DFT results

According to r2SCAN, the Si-S pair (Si on Cu's site and S on Cu's site) in Cu in Fm-3m (108-site supercell) (remark: not checked against measurements; only an order of magnitude, with no vibrational entropy) has a common logarithm of the equilibrium pair formation constant at 100 °C (pairs over the product of unbound solutes, each normalised per host atom, at infinite dilution) of 1.2 and a common logarithm of the equilibrium pair formation constant at 400 °C (pairs over the product of unbound solutes, each normalised per host atom, at infinite dilution) of 1.0.